A neutral Sn-on-Se antisite (Sn(Se)) (site 3 of 4) in a sheet of Sn2GeS2Se4 (27-atom cell, from the pure elements) was studied in MACE-MPA-0+D3(BJ) (machine-learned potential), where its E_form equals 0.30 eV.

A neutral As-on-In antisite (next to 1 As and 3 Sb) in In3Ga2As3Sb2 (space group Cm) (30-atom cell) was studied in r2SCAN+D4 (remark: doubtful), where its net μ_spin per cell equals 0.222 μ_B and its largest atomic spin magnetic moment equals 0.048 μ_B.

Within PW91, a neutral N interstitial in VMoN2 (space group P-6m2) (32-atom cell) is found to have a DOS within ~0.4 eV of E_F of 0.478 states/eV per atom.

α-TiO (space group C2/m) was studied in DFT (r2SCAN), where its DOS within ~0.2 eV of E_F equals 0.345 states/eV per atom.